Calculated properties

r²SCAN run on Pt2PdMn3 (P3m1), spins ferromagnetic finished: density of electronic states g(E) within roughly 0.4 eV on either side of the Fermi level = 0.710 states/eV per atom, spin polarisation near the Fermi level = -21.63 %, maximum site-projected spin moment = 3.993 μB
HSE06 run on Al3B2As4Sb (Cm) (remark: doubtful: it includes the strain energy of another functional's geometry) finished: E_form = -0.2 eV per atom
HSE06 run on Hf1 Ni2 Si4 Zr1 (P4mm, no. 99), P = 2 GPa finished: density of electronic states g(E) within roughly 0.2 eV on either side of the Fermi level = 0.408 states/eV per atom
PBEsol run on Gd1 Ge2 Mn1 Ru1 (I-4m2, no. 119) (remark: not the ground state) finished: mass per unit volume = 8.970 g/cm^3, average nearest-neighbor distance = 2.565 Å, cell parameter a = 4.009 Å, cell length c = 10.56 Å, mean distance d_avg of the 16 nearest atoms from the Gd site = 3.210 Å
PBEsol run on BaZnBiH (P3m1), on the lattice of SrZnBiH finished: elastic stiffness coefficient c33 = 66.38 GPa, elastic stiffness coefficient c44 = 44.24 GPa, polycrystalline Poisson's ratio ν (Hill average) = 0.241, longitudinal sound velocity v_l (polycrystalline) = 3.701 km s⁻¹, transverse acoustic velocity v_T in polycrystalline form = 2.162 km s⁻¹, Debye temperature from elastic wave velocities = 255.8 K
MGGAC run on O4 U1 Y1 (P4/mmm, no. 123), +2.4% equibiaxial strain in (001) finished: magnetic moment = 0.2 μ_B/atom
r²SCAN run on Ga4 Y5 (C2/m, no. 12), keeping the La5Ga4 lattice finished: calculated bandgap = 0.0 eV
TPSS run on Hf2 O8 Sn1 Zr1 (P-42m, no. 111) finished: calculated lowest direct bandgap = 4.002 eV